Calculated properties

Calculations on alpha-Ti [#194] with r²SCAN yield a density of 4.59 g/cm3, an atomization energy per atom of 4.67 eV/atom and a D(E$_{F}$) of 0.811 per eV per atom. Measurements on it find a density of 4.5 g/cm³ (wire) and a cohesive energy of 473 kJ/mol (298 K).